Calculated properties

1. reaction RuCp2* → Ru(cyclo[CCHCHCHCH])(Cp)* + H* on Ru(0001) precovered with 7.5 NH per nm², supercell area of 1.59 nm²: harmonic transition-state theory on rev-vdW-DF2 (remark: this method missed its lab check on clean surfaces' barriers; may be too fast, as any rise to the separated fragments isn't counted) 200 °C forward rate constant, log10(k/s⁻¹) 8.8, 300 °C forward rate constant, log10(k/s⁻¹) 9.4, 400 °C forward rate constant, log10(k/s⁻¹) 9.9